DFT results

* Ga5PAs4 (Cm), neutral antisite phosphorus on the gallium sublattice (site 5 of 5), 30-atom cell, μi = μi(pure element): PBE (remark: doubtful) ΔEf 2.35 eV